First-principles data

Within r2SCAN, La2CaH4O2 (Imm2) is found to have a magnetic moment of 0.0 μB per atom.
Within r2SCAN+rVV10, InAg2S2I (Pnma) is found to have a magnetic moment of 0.0 μB per atom.
LaB2N3 (Cmc21) was studied in r2SCAN, where its magnetic moment equals 0.0 μB per atom.
Within r2SCAN, AlLuF6 (R-3) is found to have a magnetic moment of 0.0 μB per atom.
AcAlGeO5 (Pbam) was studied in r2SCAN, where its magnetic moment equals 0.0 μB per atom.
Rb2TeI2Br4 (I4/m) was studied in r2SCAN+rVV10, where its magnetic moment equals 0.0 μB per atom.
Within r2SCAN, Ir3Se8 (R-3) is found to have a magnetic moment of 0.0 μB per atom.
Within r2SCAN, MgKBS3 (P213) is found to have a magnetic moment of 0.0 μB per atom.